Computed values

Ag4Zr3Ge2 [P31m, no. 157]
functional: PBE
lattice parameter a: 6.943 Å
unit cell dimension c: 4.066 Å

IrRuSi2 [P4/mmm, no. 123]
functional: r²SCAN
lattice parameter a: 2.988 Å
unit cell dimension c: 5.730 Å